{"formula": "Sn3Pt12Sc", "sg": "P4/mmm, #123", "case": "neutral V_Pt (site 1 of 5), periodic cell with 32 atoms", "xc": "r²SCAN", "average outward displacement of the defect's nearest neighbors [Å]": -0.020, "maximum host-atom displacement [Å]": 0.038}
{"formula": "HgAg2SiSe2Te2", "sg": "C2, #5", "xc": "B1WC", "calculated largest spacing between adjacent energy levels near the Fermi level [eV]": 0.889, "calculated HOMO-LUMO gap [eV]": 0.889}